Calculated properties

- Mg3PdGa3Sn2 (P-62m): PBEsol+SOC density of states within about 0.2 eV of the Fermi level 0.348 states/eV per atom
- Ba4Pd (Pm-3m), on the lattice of Ba4Ni: MS-B86bl density of states within about 0.2 eV of the Fermi level 0.817 states/eV per atom
- SrPt₃B (P4mm, No. 99): SCAN density of states within about 0.2 eV of the Fermi level 0.352 states/eV per atom
- Sn₂ZrS₄Te₂ (P3̄m1, No. 164), uniaxial strain ε = -1.5% along [112̄0]: r²SCAN+rVV10 density of states within about 0.2 eV of the Fermi level 0.258 states/eV per atom, energy relative to the unstrained cell 1.327 meV/atom, uniaxial stress, positive in tension -1.204 GPa
- MnFe₃ (R3̄m, No. 166), +2.4% axial strain along [0001] at fixed cross-section: PBEsol density of states within about 0.2 eV of the Fermi level 1.233 states/eV per atom, mean Fermi velocity 2.609 10⁵ m/s, spin polarisation near the Fermi level 53.56 %, largest spin moment on one atom 2.033 μB, uniaxial stress, positive in tension 8.666 GPa
- CrRhNi₆ (Fmmm, No. 69): r2SCAN density of states within about 0.2 eV of the Fermi level 1.270 states/eV per atom, spin polarisation near the Fermi level -21.09 %, largest spin moment on one atom 2.422 μB
- Na2CuSnCl6 (R3), at 1 GPa: r2SCAN density of states within about 0.2 eV of the Fermi level 0.205 states/eV per atom
- Ni2AgCu5 (Pmm2), -3% uniaxial strain along [100]: AM05 density of states within about 0.2 eV of the Fermi level 0.510 states/eV per atom
- CaNS₃ (R3̄, No. 148): HLE17 density of states within about 0.2 eV of the Fermi level 0.177 states/eV per atom
- Ti₆In₂N (P4/mmm, No. 123): r2SCAN density of states within about 0.2 eV of the Fermi level 1.124 states/eV per atom
- Zr₃Se₂Te₄ (P3̄m1, No. 164), -0.75% biaxial strain parallel to (0001): LDA density of states within about 0.2 eV of the Fermi level 0.301 states/eV per atom, energy relative to the unstrained cell 0.901 meV/atom, mean in-plane stress, positive in tension -0.793 GPa
- MnGa₂Al₆ (P6̄2m, No. 189), uniaxial strain ε = +2% along [0001]: r²SCAN+rVV10 (remark: doubtful) density of states within about 0.2 eV of the Fermi level 0.335 states/eV per atom
- YPo (Fm3̄m, No. 225): PBEsol+SOC density of states within about 0.2 eV of the Fermi level 0.656 states/eV per atom
- AuIn₂ (Fm3̄m, No. 225), shear strain of +5.4% between the [001] and [110] directions: LDA (remark: doubtful: the k-mesh, or the interpolation on it, may be too coarse) density of states within about 0.2 eV of the Fermi level 0.350 states/eV per atom, mean Fermi velocity 11.20 10⁵ m/s
- ZnTiGa₂ (P4/mmm, No. 123), keeping the MgTiGa₂ lattice: HSE06 density of states within about 0.2 eV of the Fermi level 0.248 states/eV per atom, mean Fermi velocity 7.967 10⁵ m/s, shear modulus (Hill average) 54.42 GPa, Young's modulus (Hill average) 132.4 GPa, elastic constant C11 158.7 GPa, elastic constant C12 27.04 GPa
- NiTlTe (C2/m, No. 12): PBEsol density of states within about 0.2 eV of the Fermi level 0.335 states/eV per atom
- Ti2GaC MAX phase (P63/mmc), +2.4% uniaxial strain along [0001]: PBEsol density of states within about 0.2 eV of the Fermi level 0.338 states/eV per atom, energy relative to the unstrained cell 5.886 meV/atom, uniaxial stress, positive in tension 6.020 GPa
- PtIrNi (P3m1, No. 156): r2SCAN (remark: doubtful) density of states within about 0.2 eV of the Fermi level 1.264 states/eV per atom
- Hf₄Se (Pm3̄m, No. 221): r²SCAN+rVV10 density of states within about 0.2 eV of the Fermi level 0.588 states/eV per atom
- LaCoGa₆ (P4/mmm, No. 123): vdW-DF-cx density of states within about 0.2 eV of the Fermi level 0.415 states/eV per atom
- Y₅CoAu₄ (P4/mmm, No. 123): PBEsol density of states within about 0.2 eV of the Fermi level 0.704 states/eV per atom, spin polarisation near the Fermi level 1.17 %, largest spin moment on one atom 0.924 μB
- Y₃HfN₄ (Cmmm, No. 65): LAK density of states within about 0.2 eV of the Fermi level 0.135 states/eV per atom
- Sn₂GePb (P6̄m2, No. 187): r2SCAN density of states within about 0.2 eV of the Fermi level 0.146 states/eV per atom
- LaVGeN (P4/nmm, No. 129): vdW-DF3-opt2 density of states within about 0.2 eV of the Fermi level 0.447 states/eV per atom
- NbPt₃ (I4/mmm, No. 139): SOGGA density of states within about 0.2 eV of the Fermi level 0.508 states/eV per atom, mean Fermi velocity 4.723 10⁵ m/s
- RuRh2Al3 (P4/mmm): HSE06 density of states within about 0.2 eV of the Fermi level 0.178 states/eV per atom
- SnTiMoS6 (P3m1), on the lattice of SnZrMoS6: HSE06 density of states within about 0.2 eV of the Fermi level 0.164 states/eV per atom
- AgCu₃Au₃In (P6̄m2, No. 187): r2SCAN density of states within about 0.2 eV of the Fermi level 0.212 states/eV per atom
- Zr₃AlN (Cmcm, No. 63), biaxially strained by +1.6% in the (010) plane, cell otherwise fixed: PBEsol density of states within about 0.2 eV of the Fermi level 0.603 states/eV per atom, energy relative to the unstrained cell 9.021 meV/atom, mean in-plane stress, positive in tension 5.268 GPa
- Cu₄NiSn (C2, No. 5), keeping the Cu₄AuSn lattice: LDA density of states within about 0.2 eV of the Fermi level 0.429 states/eV per atom
- HfAg₄Zn (F4̄3m, No. 216), keeping the HfLi₄Zn lattice: LDA density of states within about 0.2 eV of the Fermi level 0.260 states/eV per atom
- Ti₂Co₃Ni₂Al₃ (P4mm, No. 99), uniaxial strain ε = +3% along [100]: PBEsol density of states within about 0.2 eV of the Fermi level 0.737 states/eV per atom, spin polarisation near the Fermi level -2.75 %, largest spin moment on one atom 0.523 μB, energy relative to the unstrained cell 2.397 meV/atom, uniaxial stress, positive in tension 2.697 GPa